Calculated properties

Formula  Space group  Case  Method  Remark  Result
Ir_2 on clean RuO₂(110)  -  prior to any reaction with the substrate  DFT (PBEsol)  the same calculation in r2SCAN+rVV10 missed its lab check; includes a change of the slab's own moment; rests on an intact structure that is metastable against reacting with the surface; the slab's magnetism may be an artefact  energy of the heaped or upright form less the flat-lying form 1.79 eV
the gas-phase dissociative electron attachment e⁻ + WHCl2 → WCl2 + H⁻  -  -  ωB97M-V//ωB97X-D3(BJ)  not checked against measurements; a ground state's spin is unsure  thermochemical reaction threshold ΔE(0 K) 2.24 eV
Br-covered NiAl(110) at a coverage of 4.3 Br atoms/nm², starting from the clean surface  -  removal of one surface atom as Ni(g), A = 0.92 nm² per surface cell  RPBE//r2SCAN+rVV10  not checked against measurements; an upper bound  removal energy at the easiest site found, with any ligands taken from the surface 4.82 eV
ligand redistribution HfI₄(g) + AlH(CH₃)₂(g) → HfHI₃(g) + Al(CH₃)₂I(g)  -  -  collision-limit rate theory on r2SCAN-D4//ωB97X-D3(BJ)  not checked against measurements; no saddle was found, and the real rate may be far lower  upper-bound log₁₀[k∞(100 °C)/(cm³ molec⁻¹ s⁻¹)] -12.7; upper-bound log₁₀[k∞(200 °C)/(cm³ molec⁻¹ s⁻¹)] -11.7; upper-bound log₁₀[k∞(300 °C)/(cm³ molec⁻¹ s⁻¹)] -11.0; upper-bound log₁₀[k∞(400 °C)/(cm³ molec⁻¹ s⁻¹)] -10.5
transition state for gas-phase oxidative addition of HCl to CuCl to give CuHCl₂  -  triplet channel  ωB97X-D3(BJ)  -  breaking Cl–H bond length 1.47 Å; order of the breaking chlorine-hydrogen bond from Mayer analysis 0.56; Cu-Cl distance (forming bond) 2.48 Å; BO_Mayer(Cu–Cl) of the forming bond 0.49; Cu-H distance (forming bond) 1.80 Å; BO_Mayer(Cu–H) of the forming bond 0.45
CoSi2  Fm-3m  Ar on Si's site  PBEsol + defect scattering theory  not checked against measurements  specific residual resistivity (dilute limit) 15.9 μΩ cm per at.%
fluorinated monoclinic HfO2(-111), with 18.3 F per nm²  -  ligand transfer F* + AlCl(CH3)2 → CH3* + AlFCl(CH3), which hands CH3 to a top Hf atom (originally bonded to 5 F and 3 O), 1.31 nm² cell  r2SCAN+rVV10  this method missed its lab check on barriers; a higher saddle may lie on the way; other bonds change too; the barrier may be largely the molecule's release from another site; the starting site has a lower form; the surface is metastable, as it has a lower form  ΔE‡ relative to the adsorbed state 1.07 eV; apparent activation barrier relative to the separated reactants -0.40 eV; barrier for the reverse step, starting from the adsorbed products 0.72 eV; max_(i<j) (Ej − Ei) along the reaction path, including desorption 1.87 eV
amorphous multicomponent oxide with In, Ga and Zn cations in a mole ratio of 2:2:1  -  O atom (bonded to 2 In and 1 Ga at 1.84 to 2.13 Å), defect-free quenched configuration #7  LAK on r2SCAN geometries  such values missed their lab check; a learned potential made the glass  electric quadrupole coupling constant C_Q of the O-17 nucleus 5.53 MHz